## Ba<sub>2</sub>Fe<sub>2</sub>OSe<sub>2</sub>F<sub>2</sub> in I4/mmm, (100) face, 8.2 Å film
DFT-HSE06 results
N(E) within ~0.2 eV of E<sub>F</sub>: 0.101 states/eV per atom
degree of spin polarisation around E<sub>F</sub>: 43.24 %
maximum local spin moment: 3.412 μB

## LaPdAuSn<sub>2</sub> in P4/nmm, (100) face, 9.2 Å film
DFT-HSE06 results
N(E) within ~0.2 eV of E<sub>F</sub>: 0.459 states/eV per atom

## MgZrNi<sub>2</sub> in Amm2, (010) face, 5.0 Å film
DFT-PBEsol results
work function φ: 3.98 eV

## TaSi2 in P3112, Sn substituting for Ta, 1 in 9
r2SCAN+rVV10 results
N(E) within ~0.4 eV of E<sub>F</sub>: 0.298 states/eV per atom

## Ti<sub>2</sub>Pt<sub>3</sub>Cu<sub>3</sub> in R32, palladium dopant on a platinum site, 1 in 12
DFT-PBEsol results
substitutional energy: 0.42 eV

## Ta<sub>2</sub>WC<sub>3</sub> in I4/mmm
DFT-PBEsol results
N(E) within ~0.2 eV of E<sub>F</sub>: 0.371 states/eV per atom

## CsRbAuP in Amm2, sulfur dopant on a phosphorus site (6-fold site), 1 in 8
DFT-PBEsol results
remark: doubtful
substitutional energy: -0.44 eV

## Li<sub>2</sub>YLuF<sub>8</sub> in I-4
DFT-PBEsol results
ε<sub>s</sub>: 8.1

## VPt<sub>6</sub>Pd in P4/mmm, neutral palladium vacancy, 32-atom cell, from the pure elements
DFT-PBEsol results
E<sub>form</sub>: 1.15 eV

## Y3ZnGa2, (110) film, about 10 Å thick, with Al for the outermost Ga
DFT-PBEsol results
work function φ: 3.61 eV

## CaMgLa<sub>2</sub> in P4mm, neutral lanthanum antisite on the calcium site, 32-atom cell, from the pure elements
DFT-r2SCAN results
E<sub>form</sub>: -0.17 eV

## La<sub>3</sub>Ag<sub>3</sub>In in P-1
DFT-PBEsol results
remark: doubtful: it relaxed to a cell whose proportions differ from the given one's by over 8%
Θ<sub>D</sub> (elastic): 123.4 K

## LiCaCoH<sub>6</sub> in F-43m
HSEsol results
calculated smallest valence-to-conduction band gap at the same k-point: 4.335 eV

## Mg<sub>3</sub>Ag<sub>2</sub>Ga<sub>4</sub>Al<sub>2</sub> in P-3m1, (10-10) face, 7.6 Å film
DFT-HSE06 results
remark: doubtful: it includes the strain energy of another functional's geometry
γ<sub>surf</sub>: 0.96 J/m²

## AgInSn in P2/m
HLE17 results
N(E) within ~0.4 eV of E<sub>F</sub>: 0.397 states/eV per atom

## Cu<sub>2</sub>CdTiSe<sub>2</sub>Te<sub>2</sub> in Fmm2
DFT-PBEsol results
average volume per atom: 25.2 Å3/atom

## La<sub>2</sub>PtPdP<sub>2</sub> in Amm2
DFT-PBEsol results
N(E) within ~0.4 eV of E<sub>F</sub>: 0.416 states/eV per atom

## CaFeIrP<sub>2</sub> in I-4m2
r2SCAN+SOC results
N(E) within ~0.4 eV of E<sub>F</sub>: 0.359 states/eV per atom

## ordered Zr<sub>0.5</sub>Ti<sub>0.5</sub>N in P4mm, molybdenum dopant on a zirconium site (site 4 of 4), 12.5% Mo
DFT (LDA) results
N(E) within ~0.4 eV of E<sub>F</sub>: 0.431 states/eV per atom

## TiMoSe<sub>4</sub> in C2/m
r2SCAN+D3(BJ) results
heat of formation: -0.88 eV per atom

## Ba<sub>2</sub>ScO<sub>4</sub> in I4/mmm, (100) face, 4.1 Å film
WC results
calculated E<sub>gap</sub>: 0.00 eV

## Y<sub>3</sub>IrAl<sub>3</sub>SnGe in P3, neutral carbon interstitial, 27-atom cell
DFT-PBEsol results
N(E) within ~0.4 eV of E<sub>F</sub>: 0.357 states/eV per atom

## NaLiMnBr<sub>2</sub>Cl<sub>2</sub> in Pm
DFT-r2SCAN results
heat of formation: -1.77 eV per atom

## Rb<sub>2</sub>AuBi in Cmcm, platinum dopant on a gold site, 1 in 8
DFT-HSE06 results
cell parameter a: 11.25 angstrom
lattice parameter b: 7.969 angstrom
cell parameter along the c axis: 7.245 angstrom
average bond length at the dopant site (2 nearest neighbors): 2.647 angstrom
ΔV<sub>atom</sub>/V<sub>atom</sub>: 0.323 %